Calculated properties

monoclinic Au3IrZn6 in P2_1/m, no. 11 | r2SCAN | states at the Fermi level per eV per atom of its element (Ir 5d) 0.42 | states at the Fermi level per eV per atom of its element (Au 5d) 0.056 | states at the Fermi level per eV per atom of its element (Zn 3d) 0.007
monoclinic Br6Cs2Rb3Tl in C2/m, no. 12 | HSE06 | calculated band gap 4.8 eV
cubic FeGeRhRu in F-43m, no. 216 | r2SCAN | net magnetic moment 1.2 μB per atom
monoclinic palladium diphosphide in C2/c, no. 15 | HSE06 | calculated band gap 1.0 eV [experiment: band gap 0.65 eV]
tetragonal AlGaPt2Y in I-4m2, no. 119 | r2SCAN | states at Fermi level with spin-orbit coupling 0.52 per eV per atom
tetragonal Au3La2MgZn4 in P-4m2, no. 115 | r2SCAN | states at the Fermi level per eV per atom of its element (La 5d) 1.20 | states at the Fermi level per eV per atom of its element (La 4f) 0.14 | states at the Fermi level per eV per atom of its element (Au 5d) 0.077 | states at the Fermi level per eV per atom of its element (Zn 3d) 0.008
TiCu9 in C2/m | r2SCAN | states at the Fermi level per eV per atom of its element (Ti 3d) 1.51 | states at the Fermi level per eV per atom of its element (Cu 3d) 0.12
orthorhombic CaNi2Si4Y in Amm2, no. 38 | r2SCAN | elastic constant (C11) 225 GPa | elastic constant (C12) 49.8 GPa | elastic constant (C13) 99.3 GPa | elastic constant (C22) 179 GPa | elastic constant (C23) 76.4 GPa | elastic constant (C33) 191 GPa
Y2Cu2In in P4/mbm | r2SCAN | field gradient Vzz (In) 9.48 ×10²¹ V/m² | field gradient's asymmetry (In) 0.00 | quadrupole coupling size (In) 177 MHz | highest NQR line (In) 29.5 MHz
orthorhombic KMgPO4·H2O in Pmn2_1, no. 31 | r²SCAN with spin–orbit coupling | r2SCAN gap with the coupling 5.84 eV
monoclinic potassium heptafluoroprotactinate(V) in C2/c, no. 15 | r²SCAN shifted to the HSE06 gap with spin–orbit coupling | refractive index at long wavelengths 1.54 | electronic permittivity 2.37 | refractive index at 589 nm 1.55 | birefringence at long wavelengths 0.035 | birefringence at 589 nm 0.037 | Abbe number 58
SrNiRu2O8 in C2/m | r²SCAN+U shifted to the HSE06 gap | refractive index at long wavelengths 2.21 | electronic permittivity 4.89 | refractive index at 589 nm 2.39 | birefringence at long wavelengths 0.116 | birefringence at 589 nm 0.164 | onset of direct absorption at 1 per μm 2.36 eV
tetragonal AlV2Zn in P4/mmm, no. 123 | r2SCAN | mean Bader basin volume (V) 12.9 Å³ | mean Bader basin volume (Zn) 17.5 Å³ | mean Bader basin volume (Al) 13.5 Å³
tetragonal BaGaLiSb2 in I-4m2, no. 119 | HSE06 | calculated least direct gap 0.34 eV | calculated band gap with spin-orbit coupling 0.17 eV | calculated least direct gap with spin-orbit coupling 0.18 eV
monoclinic Dy2O6Rb3Tm in C2/m, no. 12 | r2SCAN | electrons per atom (filled shells, Rb 4p) 5.9 | band centre from the valence band top (filled shells, Rb 4p) -10.01 eV | electrons per atom (filled shells, Dy 5d) 1.3 | band centre from the valence band top (filled shells, Dy 5d) -1.64 eV | electrons per atom (filled shells, Tm 5d) 1.3 | band centre from the valence band top (filled shells, Tm 5d) -1.62 eV
NaNpTaO6 in P-31c | r2SCAN | nearest neighbours (Ta–O) 1.99 Å | nearest neighbours (Np–O) 2.07 Å | nearest neighbours (Na–O) 2.49 Å